compound	space group	system	theory	remark	result
hexagonal La2O3	P-3m1	C on O's site, net spin 1 μB at charge -1 and 0 μB at charge -2	HISS	such barriers missed their lab check, and real ones can be far lower	electron capture barrier Eb (classical, CCD, initial charge state q = -1) 0.19 eV; nonradiative electron capture barrier in the Marcus approximation, charge state -1 before capture 0.19 eV
α-quartz silica	P3221	nearest-neighbor F_O–C_O pair, net spin moment: 0 μB for charge +3, 1 μB for charge +2	r²SCAN	one charge is never the lowest (negative U); the pair isn't bound at some charges; an unsure charge correction; such barriers missed their lab check, and real ones can be far lower	classical h⁺ capture barrier (CCD curve crossing, q_initial = +2) 0.24 eV; Marcus activation energy for hole capture by the defect in charge state +2 0.23 eV